{"formula": "Sn2InPdBa", "case": "(100)-oriented slab, about 10 Å thick (on the ordered crystal's own axes), with Al for the outermost In", "xc": "PBEsol", "calculated band gap E_g [eV]": 0.00}
{"formula": "Ni3CaSb2", "sg": "C2/m, monoclinic", "case": "(100) surface plane, 21.3 Å film", "xc": "HSE06", "calculated band gap E_g [eV]": 0.00}